Computed values

When La31YCTe23 (P1, No. 1) is calculated with r2SCAN+rVV10, the heat of formation is -1.47 eV per atom.